crystal; symmetry; theory; remark; magnetization [T]; energy of the lowest non-ferromagnetic order relative to the ferromagnetic state [meV per magnetic atom]
monoclinic Mn2CuF6; C2, #5; r2SCAN; the magnetic order is undecided; 0.60; -0.9